DFT results

In5GaN6 in Pmm2, orthorhombic was studied in MACE-MPA-0 (machine-learned potential), where its formation energy from the elements equals -0.02 eV atom⁻¹.

Within SevenNet-l3i5 (machine-learned potential), Ag2PbGeO4 in P-3m1 is found to have a formation energy from the elements of -0.65 eV atom⁻¹.